- amorphous InGaZnO4 (cooled at 270 K/ps), hydroxyl's H at interstitial H (charge +1): LAK on r2SCAN geometries (remark: such values missed their lab check, which had only other elements; a learned potential made the glass; some sites include a lasting rearrangement of the glass) size of the quadrupole coupling C_Q of ²H (mean over the 6 sites where its O is bonded to 1 In, 1 Ga and 1 Zn) 0.234 MHz, magnitude of the ²H NQCC C_Q, 5-site average for O–H groups bound through O to 1 In and 2 Zn 0.243 MHz
- a-In–Ga–Zn–O with cation ratio In:Ga:Zn = 5:1:3, H on metal at an O vacancy holding two H (charge 0): LAK on r2SCAN geometries (remark: such values missed their lab check, which had only other elements; a learned potential made the glass; some sites include a lasting rearrangement of the glass) avg. absolute ²H QCC (C_Q, 8 sites) 0.053 MHz, lowest absolute value of C_Q(²H) across 8 sites 0.035 MHz, max. absolute ²H QCC (C_Q, 8 sites) 0.062 MHz, site-to-site variation in the absolute ²H quadrupole coupling constant C_Q (1σ, 8 sites) 0.009 MHz
- indium zinc oxide (amorphous, 1 In per 3 Zn), hydroxyl's H at interstitial H (charge -1; with two electrons trapped on metals): HSE06 on r2SCAN geometries (remark: such values missed their lab check, which had only other elements; a learned potential made the glass; most sites may ionize in a larger cell; some sites include a lasting rearrangement of the glass; most sites are probably less stable than at charge +1) avg. absolute ²H QCC (C_Q, 16 sites) 0.219 MHz, lowest absolute value of C_Q(²H) across 16 sites 0.091 MHz, max. absolute ²H QCC (C_Q, 16 sites) 0.296 MHz, site-to-site variation in the absolute ²H quadrupole coupling constant C_Q (1σ, 16 sites) 0.058 MHz, magnitude of the ²H NQCC C_Q, 8-site average for O–H groups bound through O to 1 In and 2 Zn 0.219 MHz, size of the quadrupole coupling C_Q of ²H (mean over the 3 sites where its O is bonded to 3 Zn) 0.211 MHz
- a-In–Ga–Zn–O with cation ratio In:Ga:Zn = 1:3:2, H on metal at interstitial H (charge -1): r2SCAN meta-GGA (remark: such values missed their lab check, which had only other elements; a learned potential made the glass; some sites aren't minima in HSE06; some sites include a lasting rearrangement of the glass; most sites probably have a lower form) size of the quadrupole coupling C_Q of ²H (mean over the 8 sites where it's bonded to 1 In and 1 Zn) 0.053 MHz, size of the quadrupole coupling C_Q of ²H (mean over the 3 sites where it's bonded to 2 Zn) 0.069 MHz